Q: What does PBE0 give for CsCeCdSe3 in Cmcm (remark: in its own antiferromagnetic order)?
A: The net magnetization is 0.00 Bohr magnetons per atom.